{"formula": "FeNi4", "sg": "C2/m", "case": "point defect Co_Ni, 1 in every 24 substituted", "xc": "PBE", "density of states within about 0.4 eV of the Fermi energy [states/eV per atom]": 1.146, "spin polarization around the Fermi energy [%]": -61.95, "net spin magnetisation per cell [μ_B]": 32.7, "largest on-site spin moment [μ_B]": 2.802}